Calculated properties

When the reaction AsH2C(CH3)3(g) → AsHC(CH3)3* + H* (dissociative adsorption) at the two atoms of one dimer (bare Ge and bare Ge) on otherwise hydrogen-terminated Ge(001) 2x1 surface (2.56 nm² surface cell) is calculated with r2SCAN+rVV10, the R(As-Ge) in the transition-state geometry, new bond is 2.44 Å, the R(H-Ge) in the transition-state geometry, new bond is 2.12 Å, the transition-state interatomic distance of the As–H bond broken in the reaction is 1.66 Å and the lower bound on ν_imag at the transition state is 687 cm-1.